DFT results

Crystal & Space group & Case & Theory & Lowest optical phonon at the zone centre (negative if imaginary) [cm⁻¹] \\
\hline
NbAsS & Immm & -1.5% [001] uniaxial strain & DFT (r2SCAN) & 20.38 \\